DFT results

According to ωB97M-V/SMD//B3LYP-D4, the aqueous cleavage of the Si-N bond of Si(OH)3-NHSi(OH)3 (a cluster model of silicon nitride) by HF with H3PO4 (3 further explicit waters, etchant at 1 mol/L, its parts already together, associative path) (remark: this method missed its lab check) has a G(reactant complex) − G(separated reactants) at 25 °C of 27.6 kJ mol⁻¹, a Gibbs free energy of the intermediate (adduct) relative to the separated reactants at 25 °C of -7.9 kJ mol⁻¹, a ΔG(isolated reactants → transition state 2) for cleavage of the Si–N bond at 25 °C of 1.4 kJ mol⁻¹ and a ΔG of the product complex vs. separated reactants (25 °C) of -61.8 kJ mol⁻¹.
According to r2SCAN+rVV10, a wurtzite AlN(0001) thin-film capacitor with its top and bottom Ni(001) electrodes shorted together (single-domain film of 8 cation layers, sharp interfaces, fcc Ni electrodes strained to the film lattice, layer 1 at the interface P points away from) (remark: not checked against measurements; the electrode is strained by up to 5.8%) has a N(EF) in cation plane 1 of 0.0070 per eV per cation, a N(EF) in cation plane 2 of 0.00075 per eV per cation, a N(EF) in cation plane 3 of 7.6e-05 per eV per cation, a N(EF) in cation plane 4 of 1.2e-05 per eV per cation, a N(EF) in cation plane 5 of 4.4e-05 per eV per cation and a N(EF) in cation plane 6 of 0.00033 per eV per cation.
According to PBE0-D3(BJ)//ωB97X-D3(BJ), Mo(CH2CHCH2)4 + HI → Mo(CH2CHCH2)3I + CH3CHCH2 (gas-phase protonolysis) (remark: the same calculation in ωB97M-V missed its lab check on activation energies) has a relative enthalpy ΔH of the singlet TS in step 2 of 2 at 298 K (separated reactants as zero) of 21.2 kJ mol⁻¹.
At the r²SCAN level, an O atom (bonded to 2 In and 1 Ga; 3.06 Å from the defect) at interstitial H (charge -1; as H on metal; nearest metals Ga at 1.6 Å, In at 2.3 Å, In at 2.9 Å, In at 3.5 Å and In at 3.6 Å) in amorphous InGaO_x (In/Ga = 2/1) (remark: such values missed their lab check; a learned potential made the glass; usually not the lowest form at this charge; includes a lasting rearrangement of the glass) shows a ¹⁷O QCC (C_Q) of 5.51 MHz and an EFG asymmetry parameter η of 0.45.